SiO2(101) (α-cristobalite, single SiOH: 4.9 nm⁻²), surface O atom (bonded to Si, and to V of the adsorbate; 0.3 Å below the adsorbate-free surface's top heavy atom) beside the adsorbed product of the step O-H* + V(NMe2)4 → O-V(NMe2)3* + HNMe2, surface coverage 0.61 nm⁻²; HSE06 ΔSCF on r²SCAN+rVV10 geometries (remark: its lab check passed, but had no case like this; the product may have lower forms); O 1s binding energy (referenced to the vacuum level of the adsorbate-free surface, calibrated to one measured line) 536.38 eV; O 1s chemical shift referenced to the substrate's own O 1s line -1.58 eV
unsupported (-111) nanosheet comprising 6 cationic layers of m-Hf0.5Zr0.5O2 (P21/c), Hf and Zr in alternate planes, with 2 H2O taken up on each face, doped with 2 Gd for Hf and 1 O vacancy per 44 Å² cell, dopants in the second cation layer at the face with the higher vacuum level before doping; PBEsol on r²SCAN+rVV10 geometries (remark: not checked against measurements; sensitive to the arrangement of H); change in the vacuum-level step ΔE_vac due to doping (high-E_vac minus low-E_vac surface, labeled before doping) -0.43 eV
HfO2 (space group Pca21), Ti on Hf's site next to interstitial O, charge -1, spin 1/2, about C1 symmetry, nucleus: Ti with 7 O at 1.86 to 2.44 Å, part of the defect, 2.96 Å from the atom with the most spin; r²SCAN on HSE06 geometries (remark: not checked against measurements; this charge is never the stable one; the electron may be partly the host's own); quadrupole coupling constant eQV_zz/h for titanium-47 40.3 MHz
Al(N(CH3)2)2(C5H5)_ads → Al(N(CH3)2)2_ads + C5H5_ads on the Al-terminated Ni2Al3 (10-11) surface; harmonic transition-state theory on RPBE//rev-vdW-DF2; log10 k_b (s⁻¹ per site, unit coverages) at 300 °C 2.5; base-10 logarithm of the reactive sticking coefficient at 300 °C -3.1
InGaZnO4 quenched into the amorphous state at 270 K ps⁻¹, O atom (neighbours Ga at 1.83 Å (which has 4 O), Zn at 1.89 Å (4 O), Ga at 1.92 Å (5 O)), no defects, quench #8, broadening = 1 eV, energy calibrated to expt. ZnO peak; LAK with a full core hole on r²SCAN geometries (remark: not checked against measurements; a learned potential made the glass); O K-edge σ_abs at peak 1 of 3 1.09 Mb; maximum cross-section σ_max of O K-edge absorption peak 2 of 3 0.66 Mb; O K-edge absorption cross section at the 3rd of 3 peaks 0.42 Mb
bare W(110) surface, ordered monolayer of the phosphonic acid C7H9O3P (R-PO(OH)2 → RPO3H* + ½ H2, R = benzyl), 3.54 × 10¹⁴ molecules/cm², 1 per cell; rev-vdW-DF2 (remark: not checked against measurements); average reaction energy per adsorbate (uncoated surface and gas as reference, negative = favourable) -3.07 eV; SAM formation energy per area vs the unfunctionalized surface and gas-phase precursor (favorable when negative) -10.9 eV/nm²; Φ_bare 5.10 eV
the aqueous conversion of [Cu(C2H4NO2)3]⁻ (distorted square pyramidal, doublet, ligand bound by 3 amine N and 2 carboxyl O) to [Cu(C2H4NO2)3(H2O)]⁻ (square pyramidal, doublet, ligand bound by 3 amine N and 1 carboxyl O), balanced by liquid water; ligand, in any protonation state: glycinate; PBE0-D3(BJ)/SMD//B3LYP-D4 with no outer waters (remark: not checked against measurements); standard Gibbs energy change at 25 °C 17.3 kJ/mol
the reaction SiHCl3* → SiHCl2* + Cl* on Si-terminated TaSi2(10-12) precovered with 7.9 CH3 per nm², 1.53 nm² cell; harmonic transition-state theory on RPBE//rev-vdW-DF2 (remark: the surface itself rearranges; the layer rearranges into a higher form than its reference, and a lower one may exist; an adsorbed state may be short-lived; the layer has a lower arrangement that the search missed; the barrier may be too high, as the path starts above the reactants' lowest state; the barrier may be too low, as DFT didn't follow the whole path); log10 k_b (s⁻¹ per site, unit coverages) at 300 °C 5.4